| Crystal | Symmetry | Case | Theory | Remark | Result |
|---|---|---|---|---|---|
| alpha-quartz SiO2 | P3221 | boron at an interstitial site, net spin 1 μB at charge 0 and 0 μB at charge -1, in a metastable form at charge -1 | HISS + one-dimensional multiphonon theory with HSE06 coupling | one charge is never the lowest (negative U); a lower electronic state was found; one vibration describes it poorly; such values missed their lab check badly, and real capture can be far faster | electron trapping cross-section at 300 K, direct multiphonon mechanism, trap charge 0 before capture 7.1e-16 cm² |
| β-Si3N4 | - | titanium-for-silicon substitution neighboring hydrogen at an interstitial site, net spin 1 μB at charge 0 and 0 μB at charge -1, in a metastable form at charge 0 | HISS + one-dimensional multiphonon theory with HSE06 coupling | a lower electronic state was found; one vibration describes it poorly; other routes probably dominate; such values missed their lab check badly, and real capture can be far faster | direct nonradiative multiphonon hole capture cross section at T = 300 K, initial charge state -1 6.8e-17 cm² |
| monoclinic HfO2 | P21/c | interstitial Ni, net spin 1 μB at charge +3 and 0 μB at charge +2 | HSE06 + one-dimensional multiphonon theory | the host also self-traps holes; the repulsion is overstated; depends on where the coupling is taken; such values missed their lab check badly, and real capture can be far faster | direct nonradiative multiphonon hole capture cross section at T = 300 K, initial charge state +2 2e-21 cm²; direct nonradiative multiphonon hole capture cross section at T = 150 K, initial charge state +2 4.9e-23 cm²; direct nonradiative multiphonon hole capture cross section at T = 450 K, initial charge state +2 1.2e-20 cm²; hole capture coefficient C_p at 300 K by direct multiphonon capture, initial charge state +2 1.3e-14 cm³/s; activation energy of the hole capture cross section near 300 K for charge state +2 0.12 eV |
| GaN | - | aluminum-for-gallium substitution neighboring a lithium-for-gallium substitution, net spin 1 μB at charge -1 and 0 μB at charge -2 | HISS + one-dimensional multiphonon theory with HSE06 coupling | from an extrapolated curve; other routes probably dominate; such values missed their lab check badly, and real capture can be far faster | direct nonradiative multiphonon hole capture cross section at T = 300 K, initial charge state -2 3.3e-17 cm² |
| HfZrO4 | Pc | sulfur-for-oxygen substitution, on the O site with 2 Hf + 1 Zr neighbours at a mean 2.11 Å, net spin 0 μB at charge +4 and 1 μB at charge +3, in a metastable form at charge +4 | r²SCAN + one-dimensional multiphonon theory with HSE06 coupling | it has rearranged away from the named sites; one charge is never the lowest (negative U); the host also self-traps holes; the repulsion is overstated; such values missed their lab check badly, and real capture can be far faster | direct nonradiative multiphonon hole capture cross section at T = 300 K, initial charge state +3 8.2e-22 cm² |
| zinc-blende GaAs | F-43m | Te on As's site next to a vacancy of As, net spin 0 μB at charge +2 and 1 μB at charge +1 | HISS + one-dimensional multiphonon theory with HSE06 coupling | one charge is never the lowest (negative U); such values missed their lab check badly, and real capture can be far faster | direct nonradiative multiphonon hole capture cross section at T = 300 K, initial charge state +1 4.6e-17 cm² |
| zinc-blende CdTe | F-43m | Ge on Cd's site, net spin 0 μB at charge +2 and 1 μB at charge +1 | HSE06 + one-dimensional multiphonon theory | from an extrapolated curve; other routes probably dominate; such values missed their lab check badly, and real capture can be far faster | electron trapping cross-section at 300 K, direct multiphonon mechanism, trap charge +2 before capture 2.3e-16 cm²; electron trapping cross-section at 150 K, direct multiphonon mechanism, trap charge +2 before capture 1.6e-18 cm²; electron trapping cross-section at 450 K, direct multiphonon mechanism, trap charge +2 before capture 2e-15 cm²; direct multiphonon rate coefficient for electron capture at T = 300 K into the defect with initial charge q = +2 8.6e-09 cm³/s; activation energy of the electron capture cross-section near 300 K, charge state +2 0.16 eV |
| zincblende BN | - | chromium-for-boron substitution, net spin 4 μB at charge -1 and 5 μB at charge -2 | HSE06 + one-dimensional multiphonon theory | the carrier changes its orbital on the way; such values missed their lab check badly, and real capture can be far faster | electron trapping cross-section at 300 K, direct multiphonon mechanism, trap charge -1 before capture 3.2e-18 cm²; electron trapping cross-section at 150 K, direct multiphonon mechanism, trap charge -1 before capture 5.1e-19 cm²; electron trapping cross-section at 450 K, direct multiphonon mechanism, trap charge -1 before capture 7.3e-18 cm²; direct multiphonon rate coefficient for electron capture at T = 300 K into the defect with initial charge q = -1 5.9e-11 cm³/s; activation energy of the electron capture cross-section near 300 K, charge state -1 0.06 eV |
| Ge | - | phosphorus at a substitutional site neighboring phosphorus at a substitutional site, net spin 0 μB at charge +2 and 1 μB at charge +1 | HISS + one-dimensional multiphonon theory with HSE06 coupling | the pair isn't bound at some charges; from an extrapolated curve; such values missed their lab check badly, and real capture can be far faster | electron trapping cross-section at 300 K, direct multiphonon mechanism, trap charge +2 before capture 4.5e-14 cm² |
| monoclinic ZrO2 | P21/c | lanthanum-for-zirconium substitution, net spin 3 μB at charge +2 and 2 μB at charge +1 | HISS + one-dimensional multiphonon theory with HSE06 coupling | the same atoms are lower as another defect; the host also self-traps holes; from an extrapolated curve; such values missed their lab check badly, and real capture can be far faster | direct nonradiative multiphonon hole capture cross section at T = 300 K, initial charge state +1 6.1e-17 cm² |
| tetragonal SrTiO3 | I4/mcm | strontium vacancy defect, net spin 1 μB at charge -1 and 0 μB at charge -2 | HSE06 + one-dimensional multiphonon theory | one charge is never the lowest (negative U); depends on the cell's size; may include a distortion of the host itself; such values missed their lab check badly, and real capture can be far faster | electron trapping cross-section at 300 K, direct multiphonon mechanism, trap charge -1 before capture 1.3e-22 cm²; electron trapping cross-section at 150 K, direct multiphonon mechanism, trap charge -1 before capture 8.2e-24 cm²; electron trapping cross-section at 450 K, direct multiphonon mechanism, trap charge -1 before capture 1.3e-21 cm²; direct multiphonon rate coefficient for electron capture at T = 300 K into the defect with initial charge q = -1 1.5e-15 cm³/s; activation energy of the electron capture cross-section near 300 K, charge state -1 0.13 eV |
| diamond cubic Si | Fd-3m | Pt on Si's site next to Te on Si's site, net spin 0 μB at charge +2 and 1 μB at charge +1 | DD-r²SCAN + one-dimensional multiphonon theory with HSE06 coupling | such values missed their lab check badly, and real capture can be far faster | direct nonradiative multiphonon hole capture cross section at T = 300 K, initial charge state +1 3.9e-16 cm² |
| 4H-SiC | - | magnesium-for-silicon substitution neighboring antisite silicon on the carbon sublattice, on the quasi-cubic site of C and the quasi-cubic site of Si, net spin 1 μB at charge +1 and 0 μB at charge 0, in a metastable form at charge +1 | HISS + one-dimensional multiphonon theory with HSE06 coupling | one charge is never the lowest (negative U); from an extrapolated curve; depends on where the coupling is taken; such values missed their lab check badly, and real capture can be far faster | direct nonradiative multiphonon hole capture cross section at T = 300 K, initial charge state 0 9e-15 cm² |
| ZnO | - | nitrogen-for-oxygen substitution neighboring a zinc vacancy defect, net spin 1 μB at charge 0 and 2 μB at charge -1, in a metastable form at charge 0 | HISS + one-dimensional multiphonon theory with HSE06 coupling | one charge is never the lowest (negative U); may be a broken-symmetry spin state; from an extrapolated curve; such values missed their lab check badly, and real capture can be far faster | electron trapping cross-section at 300 K, direct multiphonon mechanism, trap charge 0 before capture 1.1e-19 cm² |
| rutile TiO2 | P42/mnm | titanium vacancy defect, net spin 1 μB at charge -3 and 0 μB at charge -4 | HISS + one-dimensional multiphonon theory with HSE06 coupling | one charge is never the lowest (negative U); depends on the cell's size; the host also self-traps holes; from an extrapolated curve; other routes probably dominate; such values missed their lab check badly, and real capture can be far faster | direct nonradiative multiphonon hole capture cross section at T = 300 K, initial charge state -4 4.4e-15 cm² |
| c-In2O3 | - | cadmium-for-indium substitution, on the In site with 6 O neighbours at a mean 2.19 Å, net spin 2 μB at charge +1 and 1 μB at charge 0 | HSE06 + one-dimensional multiphonon theory | the same atoms are lower as another defect; the host also self-traps holes; such values missed their lab check badly, and real capture can be far faster | direct nonradiative multiphonon hole capture cross section at T = 300 K, initial charge state 0 5.1e-16 cm²; direct nonradiative multiphonon hole capture cross section at T = 150 K, initial charge state 0 8.1e-16 cm²; direct nonradiative multiphonon hole capture cross section at T = 450 K, initial charge state 0 3.8e-16 cm²; hole capture coefficient C_p at 300 K by direct multiphonon capture, initial charge state 0 2.7e-09 cm³/s; activation energy of the hole capture cross section near 300 K for charge state 0 -0.02 eV |